{"compound": "Th5Si3", "space_group": "P63/mcm", "method": "DFT (r2SCAN)", "spin polarization of the current (negative for minority spin) [%]": 0.0, "ω_p,min over all directions [eV]": 2.45, "maximum plasma frequency over all directions [eV]": 3.45, "product of bulk resistivity and electron mean free path [10⁻¹⁶ Ω m²]": 25.8, "ρλ figure of merit along the optimum axis [10⁻¹⁶ Ω m²]": 18.1, "resistivity–mean free path product along the least favorable axis [10⁻¹⁶ Ω m²]": 32.9}
{"compound": "CaRbICl2", "space_group": "Cmcm", "method": "r2SCAN+rVV10", "ΔH_f [eV/atom]": -2.33}
{"compound": "TcLiO2F4", "space_group": "P-421m", "method": "r2SCAN+rVV10 with independent particles and HSE06's gap, where absorption reaches 1 per μm", "remark": "by direct transitions alone, 0.05 eV above the indirect gap", "E(α = 1 μm⁻¹) [eV]": 4.23}
{"compound": "K7Cs2O3I3", "space_group": "P4/mmm", "method": "DFT (r2SCAN)", "ε_s": 10.5}
{"compound": "cubic Laves phase Fe2Hf", "method": "DFT (r2SCAN)", "ρ_calc [g/cm³]": 11.09, "energy above the convex hull of competing phases [meV/atom]": -119, "energy of cohesion [eV/atom]": 5.49, "density of states at the Fermi energy [per eV per atom]": 0.47}
{"compound": "Ga2In2Ba", "space_group": "I4/mmm", "method": "DFT (r2SCAN)", "average volume per atom [Å³/atom]": 25.9}
{"compound": "GaMgLi", "space_group": "P-3m1", "method": "DFT (r2SCAN)", "ΔH_f [eV/atom]": -0.20}
{"compound": "TaZr3CN3", "space_group": "P4/mmm", "method": "DFT (PBEsol)", "electron-phonon resistivity at 300 K [μΩ-cm]": 14.6}